Calculated properties

Formula & Space group & Case & Method & Remark & Result \\
\hline
trigonal BGaInP3 & P3m1 & - & PET-OMat-S+D3(BJ) (machine-learned potential) & - & polycrystalline shear modulus in the Voigt-Reuss-Hill approximation 28.98 GPa; aggregate Young's modulus Y (VRH) 78.38 GPa; stiffness matrix element C11 133.6 GPa; stiffness matrix element C12 54.36 GPa; stiffness matrix element C13 56.22 GPa; stiffness matrix element C33 211.7 GPa \\
Mg2VO3 & Immm & - & r²SCAN & - & electron band mass 0.39 m_e \\
orthorhombic OPdRb2Se & Imm2 & shear strain of +3.6% between the [010] and [001] directions & r²SCAN & without LO-TO splitting & highest Γ-point phonon frequency 417 1/cm \\
rhombohedral AlGa3P2Sb2 & R3m & -2.4% [11-20] uniaxial strain & PET-OMAD-S (machine-learned potential) & - & lowest optical phonon frequency at Γ (imaginary shown as negative) 36.97 1/cm \\
orthorhombic Cu2Mg3NiY6 & Cmmm & - & PBEsol & - & atomic volume 23 Å³ per atom \\
cubic C2N4Si & Pn-3m & - & HSE06 & - & calculated electronic band gap 5.6 eV \\
tetragonal Cl4CuIn & I-4 & - & vdW-DF-cx & doubtful & reciprocal of the direction-averaged inverse hole effective mass 5.744 m_e \\
cubic AgMo3 & Pm-3n & - & r²SCAN & - & atomic volume 16 Å³ per atom \\